When the reaction O-H* + MoO2Cl2 → O-MoO2Cl* + HCl at a full inhibitor layer of hexamethyldisilazane (bound by SiMe3(NHSiMe3) + H* → SiC3H9* + SiC3H11N; 2.8 per nm²) on amorphous SiO2 film surface with an areal OH density of 4.1/nm² (surface cell area 1.45 nm², p = 10 Pa) is calculated with transition-state theory on rev-vdW-DF2//r2SCAN+rVV10 (remark: not checked against measurements; one patch of a glass that a learned potential made; the slab has a lower form; with estimated vibrations), the common logarithm of the net per-site reaction rate in s⁻¹ at 250 °C, competition from other reactions ignored is -10.5, the common logarithm of the net per-site reaction rate in s⁻¹ at 400 °C, competition from other reactions ignored is -8.4 and the common logarithm of the net per-site reaction rate in s⁻¹ at 550 °C, competition from other reactions ignored is -7.1.
When the reaction [C2H3O2]* + HfCp(OMe)3 → OMe* + [C2H3O2]Hf(C5H5)(OMe)2 (HfCp(OMe)3 = (cyclopentadienyl)trimethoxohafnium) at a full inhibitor layer of acetic acid (bound by AcOH + NH2* → C2H3O2* + NH3; 4.3 per nm²) on a-Si3N4 surface bearing 4.3 NH2 groups and 4.3 NH groups per nm² (surface cell area 1.16 nm², p = 10 Pa) is calculated with transition-state theory on rev-vdW-DF2//r2SCAN+rVV10 (remark: not checked against measurements; a higher saddle may lie on the way; from a constrained structure, not a true saddle; its edge-sharing tetrahedra may be unusually reactive; one patch of a glass that a learned potential made; the by-product is still bonded; the slab has a lower form; with estimated vibrations), the common logarithm of the net per-site reaction rate in s⁻¹ at 150 °C, competition from other reactions ignored is -17.2, the common logarithm of the net per-site reaction rate in s⁻¹ at 250 °C, competition from other reactions ignored is -15.2 and the common logarithm of the net per-site reaction rate in s⁻¹ at 350 °C, competition from other reactions ignored is -13.9.
When the reaction O-H* + Mo(NtBu)2(NMe2)2 → O-Mo(NtBu)2(NMe2)* + HNMe2 (Mo(NtBu)2(NMe2)2 = bis(tert-butylimido)bis(dimethylamido)molybdenum) on amorphous Al2O3 film surface with an areal OH density of 7.2/nm² (surface cell area 2.22 nm², p = 10 Pa) is calculated with transition-state theory on rev-vdW-DF2//r2SCAN+rVV10 (remark: this method missed its lab check on sticking probabilities; includes a surface proton's move; no saddle was found; one patch of a glass that a learned potential made; the path is probably at a poor site; the slab has a lower form), the common logarithm of the net per-site reaction rate in s⁻¹ at 150 °C, competition from other reactions ignored is 0.0, the common logarithm of the net per-site reaction rate in s⁻¹ at 250 °C, competition from other reactions ignored is 0.0, the common logarithm of the net per-site reaction rate in s⁻¹ at 350 °C, competition from other reactions ignored is 0.0 and the common logarithm of the net per-site reaction rate in s⁻¹ at 450 °C, competition from other reactions ignored is -0.1.
We ran transition-state theory on r2SCAN+rVV10 on the reaction MoO2Cl2 → MoO2Cl* + Cl* at a full inhibitor layer of aniline (bound by aniline → C6H6N* + ½ H2; 1.9 per nm²) on clean ruthenium (0001) surface (surface cell area 1.57 nm², p = 10 Pa) (remark: not checked against measurements; an upper limit; with estimated vibrations) and found that its common logarithm of the net per-site reaction rate in s⁻¹ at 250 °C, competition from other reactions ignored is 4.2, its common logarithm of the net per-site reaction rate in s⁻¹ at 400 °C, competition from other reactions ignored is 4.2 and its common logarithm of the net per-site reaction rate in s⁻¹ at 550 °C, competition from other reactions ignored is 4.1.
We ran transition-state theory on rev-vdW-DF2//r2SCAN+rVV10 on the reaction MoCp2H2 → MoH(C5H5)2* + H* (MoCp2H2 = bis(cyclopentadienyl)dihydridomolybdenum) on bare W(110) (1.13 nm² cell, gas at 10 Pa) (remark: this method missed its lab check on sticking probabilities; assumes that the H is carried off; the adsorbed molecule has a nearly broken bond) and found that its common logarithm of the net per-site reaction rate in s⁻¹ at 150 °C, competition from other reactions ignored is 4.2, its common logarithm of the net per-site reaction rate in s⁻¹ at 250 °C, competition from other reactions ignored is 4.2, its common logarithm of the net per-site reaction rate in s⁻¹ at 350 °C, competition from other reactions ignored is 4.1 and its common logarithm of the net per-site reaction rate in s⁻¹ at 450 °C, competition from other reactions ignored is 4.1.